Simulation summary

crystal & system & theory & remark & dissociation energy at 0 K [eV] \\
\hline
gas-phase dissociation CuCp(thf)⁻ (in loosely held pieces) → Cu(thf) + Cp⁻ & thf: tetrahydrofuran & ωB97M-V//ωB97X-D3(BJ) & not checked against measurements; the ion is at best metastable; a dipole-bound anion wouldn't show in this basis & 1.28 \\
gas-phase dissociation Si(allyl)F3⁻ → Si(allyl)F2⁻ (rearranged) + F & - & ωB97M-V//ωB97X-D3(BJ) & not checked against measurements; the ion is at best metastable & 4.35 \\